Simulation summary

initially clean a-Al2O3 after O → 2 F exchange at 0.9 O sites per nm², surface area of 1.11 nm² per cell
functional: r2SCAN+rVV10
remark: a rebuilt layer, which a real surface needn't reach; from a provisional projection; one patch of a glass that a learned potential made; the slab may be too thin
mean F-Al ICOHP for added fluorine bonded to 2 Al: -4.94 eV
ICOBI bond index of the F–Al bonds, averaged over added F with Al coordination number 2: 0.37